* Mg5ZnN4 in Pmmn, P substituting for N (6-fold site), 1 in 16: PBEsol calculated widest band gap in the vicinity of the Fermi level 0.780 eV, calculated occupied-unoccupied gap 0.780 eV
* Sn5Ge7 in P2, neutral Sn vacancy (site 2 of 4), 24-atom cell, Sn-rich: PET-OMAD-S (machine-learned potential) E_f 2.16 eV
* MnUO₄ in Imma, neutral vacancy on the manganese sublattice (V_Mn), 24 atoms per supercell: PBEsol total spin moment ms of the cell 13 Bohr magnetons, highest spin moment of any atom 3.801 Bohr magnetons
* VZr₂Se₆ in C2/m: rVV10 net magnetization 0.13 μB per atom
* HHgOF in P2₁2₁2₁, zinc atom occupying a mercury lattice site (Zn_Hg), substitution level 1/8: SCAN+rVV10 (remark: doubtful: it includes the strain energy of another functional's geometry) substitutional energy -2.72 eV
* SrGa2S4 in I422: PBEsol cell volume per atom 22.9 A^3/atom
* CaPt3Al2 in P6/mmm, Sc substituting for Ca, 16.7% Sc: PBEsol D(E) averaged from about 0.4 eV below to about 0.4 eV above EF 0.318 states/eV per atom
* NiO2 in P63mc, sheet, 1 layer: HSEsol calculated E_gap 3.09 eV
* GeSi₇ in P4̄m2, antimony atom occupying a germanium lattice site (Sb_Ge), substitution level 1/4: HSE06 calculated widest band gap in the vicinity of the Fermi level 0.910 eV, calculated occupied-unoccupied gap 0.000 eV
* cubic GaPu₃: PBEsol (remark: not the ground state) net magnetization 4.04 μB per atom
* In₅Hf₆Sb in Cmmm, (010) slab, film thickness 6.6 Å: mBEEF calculated E_gap 0.00 eV
* InPt₂Mg in P4/mmm, zinc atom occupying an indium lattice site (Zn_In), substitution level 1/8: AM05 D(E) averaged from about 0.4 eV below to about 0.4 eV above EF 0.278 states/eV per atom
* La₂Cu₂O₂SSe in P4mm: HSE06 a-axis length 4.017 Å, cell length c 8.708 Å, D_calc 6.475 g/cm3, ⟨dNN⟩ 2.399 Å, average distance from La to its 4 nearest neighbors 2.359 Å
* CsGeBiBr₆ in P312, (112̄0) slab, film thickness 10.9 Å: HSE06 calculated minimum direct band gap 3.564 eV
* Al₄InP₃Sb₂ in R3m, (112̄0) slab, film thickness 8.2 Å: WC E_vac − E_CBM 4.04 eV
* Cd2HgZnTe4 in Amm2, B substituting for Zn, 1 in 4: MACE-MPA-0 (machine-learned potential) substitutional energy 3.15 eV
* MoW₄ in I4/m: r2SCAN D(E) averaged from about 0.4 eV below to about 0.4 eV above EF 0.475 states/eV per atom
* Mg3Ir2Ag in P4/mmm: HSE06 calculated E_gap 0.00 eV
* Ir₃HfCa₂ in P6₃/mmc: r2SCAN a-axis length 5.709 Å, cell length c 8.159 Å
* delta′-dititanium nitride in I4₁/amd, bismuth atom occupying a titanium lattice site (Bi_Ti), substitution level 1/20: HSE06 D(E) averaged from about 0.4 eV below to about 0.4 eV above EF 0.373 states/eV per atom
* AlGa₄P₃Sb₂ in Cm, neutral vacancy on the phosphorus sublattice (V_P) (next to 1 Al and 3 Ga), 30 atoms per supercell: HSE06 calculated occupied-unoccupied gap 0.000 eV
* Al₃Cu₂Ru in P4/mmm, neutral vacancy on the ruthenium sublattice (V_Ru), 24 atoms per supercell, pure elements as reference: vdW-DF3-opt2 (remark: doubtful: it includes the strain energy of another functional's geometry) E_f 1.91 eV
* ZnCd₂Se₃ in Imm2, (010) slab, film thickness 18.9 Å: LDA (remark: doubtful: it includes the strain energy of another functional's geometry) surface energy per unit area 0.44 J/m2
* InCu₂Sc₂ in P4/mbm, (100) slab, film thickness 14.3 Å: MACE-MPA-0 (machine-learned potential) surface energy per unit area 1.28 J/m2
* MgSn5 in P-62m, (10-10) surface, 19.7 Å film: PBEsol D(E) averaged from about 0.2 eV below to about 0.2 eV above EF 0.521 states/eV per atom
* tungsten diarsenide in C2/m, tin atom occupying a tungsten lattice site (Sn_W), dopant: Sn, 16.7%: r2SCAN D(E) averaged from about 0.4 eV below to about 0.4 eV above EF 0.441 states/eV per atom
* Rh₂Mo in Pnma, (100) slab, film thickness 7.1 Å: r2SCAN D(E) averaged from about 0.2 eV below to about 0.2 eV above EF 1.108 states/eV per atom
* molybdenum mononitride in P6₃/mmc, neutral vacancy on the molybdenum sublattice (V_Mo) (site 2 of 2), nitrogen-rich, 32 atoms/cell: PET-OMat-S (machine-learned potential) E_f -0.94 eV
* rhombohedral molybdenum diboride, palladium atom occupying a molybdenum lattice site (Pd_Mo), dopant: Pd, 25%: r2SCAN a-axis length 3.006 Å, cell length c 21.25 Å, mean dopant-site bond length (CN = 10) 2.469 Å, change in cell volume per atom 1.319 %
* SrPd2InSi in P4/nmm, (100) surface, 6.5 Å film: r²SCAN+SOC surface energy per unit area 0.91 J/m2
* AlNiMoTa in F4̄3m: r²SCAN+rVV10 calculated E_gap 0.00 eV
* IrNb₂Si₂ in C2/m: vdW-DF-C09 D(E) averaged from about 0.4 eV below to about 0.4 eV above EF 0.483 states/eV per atom